GGA-PBEsol predicts that the MgLa2(110) surface (space group P4/mmm, #123) (film 7.9 angstroms in thickness) has a surface energy of 0.82 J/m². r²SCAN predicts that the CdVO3(100) surface (space group Pnma, #62) (film 14.3 angstroms in thickness) has a surface energy of 0.78 J/m². PET-OMat-S (machine-learned potential) gives the GaI2(100) surface (space group C2, #5) (film 20.6 angstroms in thickness) a surface energy of 0.02 J/m². PET-OMat-S (machine-learned potential) predicts that the Sc2SbTe(11-20) surface (space group P6_3/mmc, #194) (film 6.1 angstroms in thickness) has a surface energy of 0.89 J/m².